DFT results

formula  symmetry  case  theory  remark  result  lab value
K2TaNbO6  Fm-3m  -  PBE0  -  calculated band gap 3.88 eV  KTa0.5Nb0.5O3 (alloy): band gap 3.6 eV
As$_3$W$_2$  C2/m, #12  point defect Li$_{W}$ (6-fold site), 1/12 substitution  HSE  doubtful: it includes the strain energy of another functional's geometry  ΔE$_{sub}$ 0.57 eV  -
AgBiBr$_2$S  Cmcm, #63  point defect V$_{Ag}$[0], 30 atoms/cell  r²SCAN  doubtful: the moment doesn't fit the electron count, so bands are partly filled on this k-mesh  calculated widest band gap in the vicinity of the Fermi level 0.862 eV; calculated highest occupied to lowest unoccupied eigenvalue gap 0.000 eV  -
NbSbTi  P4/nmm, #129  -  r2SCAN+SOC  -  cell volume per atom 18.7 Å3/atom  -